Simulation summary

amorphous SiO<sub>2</sub> with 4.1×10¹⁴ OH/cm², reaction C5H15N2Si* + H* → CH4 + C4H12N2Si* at a full inhibitor layer of tris(dimethylamino)(methyl)silane (bound by SiMe(NMe2)3 + H* → SiC5H15N2* + C2H7N; 1.4 per nm²), 1.45 nm² cell | ωB97M-V//r2SCAN+rVV10 (remark: r2SCAN+rVV10 missed its lab check on layers' densities and losses; one patch of a glass that a learned potential made; the saddle may be that of another motion; the slab has a lower form) | reaction barrier: 2.72 eV
Si(100)-(2×1):H, one H per surface dimer atom, reaction Si-H* + MoO2Cl2 → Si-Cl* + MoHO2Cl (ligand's swap with surface hydrogen), 1.18 nm² cell | HSE06-D3(BJ)//r2SCAN+rVV10 with a CCSD(T) cluster correction (remark: not checked against measurements) | ΔE‡ (from the adsorbed state): 1.05 eV | activation energy of the reverse reaction starting from the adsorbed products: 0.68 eV | overall reaction barrier, maximum energy rise from any state to a subsequent state, including product desorption: 1.05 eV